Computed values

Si2As3PO14 (P1), -2% biaxial strain in the (001) plane | PBEsol | lattice constant a: 4.404 Å | lattice constant b: 6.362 Å | lattice constant c: 7.490 Å | density: 4.384 g/cm³ | mean distance to the nearest neighbour: 1.653 Å | shortest distance from Si to its first shell of neighbours: 1.748 Å
LiMn2InTe4 (I-42m) | HSE06 | net magnetic moment: 0.00 μB/atom
MgZnTe₂ (R3m) | PBE (remark: doubtful: it includes the strain energy of another functional's geometry) | formation energy: -0.64 eV/atom
PdNi (R3̄m) | PBE | lattice constant a: 2.697 Å | lattice constant c: 12.71 Å | density: 10.28 g/cm³ | mean distance to the nearest neighbour: 2.629 Å | shortest distance from Pd to its first shell of neighbours: 2.629 Å | longest distance from Pd to its first shell of neighbours: 2.697 Å